Simulation summary

Calculations on a free-standing (010) film of 5 cation layers cut from antipolar orthorhombic (Pbca) HfO2 (indexed on a 10.0 × 5.2 × 5.0 Å cell, bare) with r²SCAN+rVV10 (remark: not checked against measurements) yield a mean bond length in cation layer 1 (counted from the surface, mean of both faces) of 2.046 Å, a mean bond length in cation layer 2 (counted from the surface, mean of both faces) of 2.124 Å and a mean bond length in cation layer 3 (counted from the surface, mean of both faces) of 2.131 Å.